compound; symmetry; system; method; remark; result
dimerized surface with HO–Si–NH–Si(O)–Cl units; -; -; DFT (PBE); -; strain and crowding energy 0.53 eV per dimer
MoS2: monolayer MoS2 with 1 Mo and 3 Si added, structure 748e3c; -; -; PBEsol; -; energy from the start 1.85 eV
Cs2Ba2Mg3C6O18; R-3, no. 148; -; r2SCAN meta-GGA; -; energy of formation -2.20 eV per atom
Y2CaCF4; R-3m, no. 166; -; r2SCAN meta-GGA; -; "mean surface energy of the equilibrium shape 0.60 J/m²; share of the equilibrium shape on its main form of face 53 %; flatness of the equilibrium shape 2.04; elongation of the equilibrium shape 1; sphericity of the equilibrium shape 0.78; formation energy of a 5 nm particle -3.189 eV per atom"
SrBrCl; Pnma, no. 62; -; r2SCAN+rVV10; -; "density 4.15 g/cm³; energy above competing phases -27 meV/atom; cohesive energy 4.29 eV/atom"
Si: the Si(001) surface with 1 Br, 1 Cl, 1 Si and 1 H added, structure 3d7312; -; -; PBEsol; -; energy from the start -0.32 eV
ZnAg2Br4; Fd-3m, no. 227; ion: Ag, by: vacancy, directions: 3; PBEsol (on a learned potential's structures, which DFT didn't relax again where its forces were small, with any size correction from that potential's own relaxations); -; migration barrier for Ag by vacancies in all three directions 0.05 eV
PtPdCa2; Fm-3m, no. 225; (331) facet; DFT (PBE); -; surface energy 0.84 J/m²
LSAO; Cmcm, no. 63; -; NEVPT2; -; "energy of Cr³⁺'s ⁴T2 band 2.40 eV; energy of Cr³⁺'s ⁴T1(F) band 3.49 eV"
GaInAsSb on InAs at −0.5% strain, cation first; -; -; HSE06 with PBE spin-orbit shift and PBE potential alignment; positive if it keeps its carrier in the second material; "valence band offset -0.328 eV; conduction band offset 0.174 eV"
Ca12MgO13; R-3; -; r2SCAN+rVV10; -; net moment 0.00 μB per atom
half-Heusler yttrium platinum antimonide; -; -; r2SCANh; -; net moment 0.00 μB per atom